With PBEsol, we obtain for rock salt ZrN a unit-cell edge length a of 4.555 Å, a crystal density of 7.397 g cm⁻³, a mean nearest-neighbour distance of 2.277 Å and an average distance between N and its 6 nearest neighbours of 2.277 Å. In the lab, it shows a = 4.585 Å (NaCl type, single crystal, neutron diffraction) and a density of 7.1 g/cm³ (listed as bulk density).